r2SCAN+U shifted to the HSE06 gap predicts that NiTl2Na3O6 (C2/m, #12) has a refractive index at 589 nm for light polarized nearly perpendicular to the ab plane of 2.16, an index of refraction at 4° to the b-axis for a wavelength of 589 nm of 2.37 and a 589 nm refractive index along an indicatrix axis inclined at 11° to a of 2.63.

r2SCAN shifted to the HSE06 gap gives TlOsP2O8 (P-3, #147) a n(E ⊥ c) at 589 nm of 2.17 and a nc(589 nm) of 2.10.

r2SCAN+rVV10 shifted to the HSE06 gap gives CrBeCsSe3 (Cmcm, #63) a refractive index na at 589 nm of 2.97, a real part of the refractive index for E ∥ b at 589 nm of 2.61 and a nc(589 nm) of 3.06.

r2SCAN shifted to the HSE06 gap predicts that Ta2LiSbO8 (Cmmm, #65) has a refractive index na at 589 nm of 2.15, a real part of the refractive index for E ∥ b at 589 nm of 1.96 and a nc(589 nm) of 2.15.

r2SCAN+rVV10 shifted to the HSE06 gap predicts that BiS2H (Pnma, #62) has a refractive index na at 589 nm of 3.03, a real part of the refractive index for E ∥ b at 589 nm of 3.51 and a nc(589 nm) of 3.21.

r2SCAN+rVV10 shifted to the HSE06 gap gives Tl5Br4F (I4/mmm, #139) a n(E ⊥ c) at 589 nm of 2.35 and a nc(589 nm) of 2.42.

r2SCAN shifted to the HSE06 gap predicts that RuLiCs2H6 (P-3m1, #164) has a n(E ⊥ c) at 589 nm of 1.80 and a nc(589 nm) of 1.82.

r2SCAN+rVV10 shifted to the HSE06 gap predicts that Bi2O2Se (bismuth oxyselenide) (C2/c, #15) has a real part of the refractive index for E ∥ b at 589 nm of 3.59, a refractive index along a* (λ = 589 nm) of 3.60 and a nc(589 nm) of 4.19.